a-InGaZnO4 cooled at a rate of 3 × 10¹² K/s, In atom (bonded to 4 O and 1 H; to 6 O without the defect; 1.80 Å from the defect) at interstitial H (charge -1; as H on metal; nearest metals Zn at 1.7 Å, In at 1.8 Å, In at 2.8 Å, Ga at 3.3 Å and Zn at 3.5 Å) / LAK on r2SCAN geometries (remark: such values missed their lab check, which had only other elements; a learned potential made the glass; usually not the lowest form at this charge) / quadrupole coupling constant C_Q of ¹¹⁵In 133 MHz